formula	system	functional	remark	result
tetragonal Hf0.5Zr0.5O2 in P42/nmc with La at 6.25% and Si at 3.12% of the cation sites and O vacancies at 1.56% of the O sites for charge neutrality	stress-free, one quasi-random Zr15Hf14La2SiO63 cell	PBEsol	the same calculation in r2SCAN+rVV10 missed its lab check; the tetragonal cell is distorted, and is tetragonal only on average	one third of the trace of the static dielectric tensor at fixed strain 40.7; smallest eigenvalue of the static ε_r tensor at zero strain change 24.3; second-largest principal static permittivity at constant strain 43.3; highest principal component of the static clamped-strain permittivity 54.4
gas-phase reaction MoOCl4 + Si(NH2)(OSiH3)3 → MoO(NH2)Cl3 + SiCl(OSiH3)3	second reactant: a molecular model of an amino group on oxide; surface modeled: silicon oxynitride	transition-state theory with Eckart tunneling on PW6B95-D3(BJ)//ωB97X-D3(BJ)	not checked against measurements	log10 k_HPL at 100 °C (k in cm³/molecule/s) -20.4; log10 k_HPL at 200 °C (k in cm³/molecule/s) -19.9; log10 k_HPL at 300 °C (k in cm³/molecule/s) -19.5; log10 k_HPL at 400 °C (k in cm³/molecule/s) -19.2
MeCp-covered Rh(211)	1.07 nm² cell	optB88-vdW//rev-vdW-DF2	not checked against measurements; a forced packing, past saturation	average formation energy per adsorbate at a coverage of 3.7 nm⁻², relative to gas-phase CH4 and H2 5.09 eV; average formation energy per adsorbate at a coverage of 4.7 nm⁻², relative to gas-phase CH4 and H2 5.62 eV; average formation energy per adsorbate at a coverage of 5.6 nm⁻², relative to gas-phase CH4 and H2 6.01 eV
splitting of a free, rearranged RuOBr4⁺ ion into neutral RuBr4 and a singly charged oxygen cation	-	ωB97M-V//ωB97X-D3(BJ)	not checked against measurements	ΔE_diss(0 K) 7.54 eV